Calculated properties

At the r2SCAN level, AlCa₂AsO₆ (#14) shows a mass per unit volume of 4.59 g/cm³, an energy relative to competing phases of 74 meV atom⁻¹ and a cohesive energy of 5.48 eV per atom.
According to r2SCAN, rock-salt titanium(II) oxide has a mass per unit volume of 5.36 g/cm³, an energy relative to competing phases of 293 meV atom⁻¹, a cohesive energy of 6.27 eV per atom and a density of states at the Fermi level of 0.53 per eV per atom. In the lab, it shows a density of 4.93 g/cm³ (NaCl structure, about 16% of lattice sites vacant) and a cohesive energy of 6.42 eV per atom (cubic, atomization enthalpy at 298 K, thermochemical cycle).
At the r2SCAN level, Na₆Te₅ (#44) shows a mass per unit volume of 3.72 g/cm³, an energy relative to competing phases of 111 meV atom⁻¹ and a cohesive energy of 2.45 eV per atom.
According to r2SCAN, AgPaO3 (R-3c) has a mass per unit volume of 8.67 g/cm³, an energy relative to competing phases of 10 meV atom⁻¹ and a cohesive energy of 6.28 eV per atom.
According to r2SCAN, TiRu2Zn (Fm-3m) has a mass per unit volume of 9.45 g/cm³, an energy relative to competing phases of 102 meV atom⁻¹, a cohesive energy of 5.06 eV per atom and a density of states at the Fermi level of 1.35 per eV per atom.
At the r2SCAN+U level, MnCoF₄ (#166) shows a mass per unit volume of 4.81 g/cm³ and an energy relative to competing phases of 38 meV atom⁻¹.
According to r2SCAN+rVV10, SrAu2Al2 (P4/nmm) has a mass per unit volume of 8.48 g/cm³, an energy relative to competing phases of -19 meV atom⁻¹, a cohesive energy of 4.08 eV per atom and a density of states at the Fermi level of 0.44 per eV per atom.
According to r2SCAN, GaMg₂Li (#225) has a mass per unit volume of 2.87 g/cm³, an energy relative to competing phases of 3 meV atom⁻¹, a cohesive energy of 2.16 eV per atom and a density of states at the Fermi level of 0.22 per eV per atom.